{"compound": "antipolar orthorhombic (Pbca) Hf0.5Zr0.5O2 doped with 18.8 cat.% Yb, charge-compensated by oxygen vacancies on 4.69% of the O sites", "system": "cell and ions relaxed to zero stress, single Hf13Zr13Yb6O61 SQS cell", "method": "r²SCAN+rVV10", "remark": "a more distorted form of the stress-free antipolar phase is lower", "mean Bader net atomic charge on ytterbium [e]": 2.21, "mean Bader net atomic charge on hafnium [e]": 2.72, "mean Bader net atomic charge on zirconium [e]": 2.68, "mean Bader net atomic charge on oxygen [e]": -1.37}